Computed values

| compound | space group | case | theory | maximum local spin moment [Bohr magnetons] | observed |
|---|---|---|---|---|---|
| Li2ReNi3O8 | R-3m | - | r2SCAN | 1.390 | - |
| Ca3Cr2O7 | Cmc21 | - | PBE+U | 2.040 | - |
| CrF2 | P21/c | +1.5% uniaxial strain along [100] | PBE | 4.060 | unstrained CrF2 (distorted rutile, P21/c): ordered moment = 3.96 μB (for Cr) |
| LaMnF6 | P42/mcm | - | PBE+U | 3.830 | - |